Simulation summary

We ran DFT (PBEsol) on tetragonal Pt$_2$ThSi$_2$ (space group I4/mmm) (keeping the ThNi$_2$Si$_2$ lattice) and found that its mean nearest-neighbour distance is 2.448 angstrom and its average of the 4 shortest interatomic distances from the Pt site is 2.384 angstrom.

We ran DFT (PBEsol) on GeBiSbSe4 (space group I-4m2) (remark: without LO-TO splitting) and found that its highest-frequency Γ mode without LO–TO splitting is 142 cm^-1.